DFT results

When the band of the rock of CH3 bonded to N (the 3rd highest in wavenumber of 3 such; 2 modes per cell) at the reacting site after the step O-Hf(C5H5)(NMe2)2* → O-HfH(C5H5)(NMe2)* + MeN=CH2 (earlier: HfCp(NMe2)3 binds at O-H and loses NMe2 as HNMe2) on SiO2(101) (α-cristobalite, 4.9 single silanols/nm²) (1.6 nm² per periodic cell) is calculated with PBEsol (remark: such values missed their lab check in r2SCAN+rVV10; the product may have lower forms), the harmonic freq. (intensity-weighted avg.) is 1034 1/cm. We ran r2SCAN+rVV10 on the band of the symmetric Ge-H stretch of GeH3 bonded to Ge (one mode per cell) at the reacting site after the step GeH4(g) → GeH3* + H* (at neighbouring atoms of two dimers in one row (bare Si and bare Ge)) on adsorbate-free Si(001)-(2x1) (2.4 nm² per periodic cell) (remark: the product may have lower forms) and found that its ω_harm is 2135 1/cm, its Morse estimate of the anharmonic vibrational wave number is 2057 1/cm and its harmonic frequency ω of the deuterated analog (D for H) is 1513 1/cm.